Calculated properties

PBE predicts that Al4As3P (No. 215) (remark: doubtful: it includes the strain energy of another functional's geometry) has an excess enthalpy over a mechanical mixture of F-43m AlAs and F-43m AlP of 5.748 meV per atom.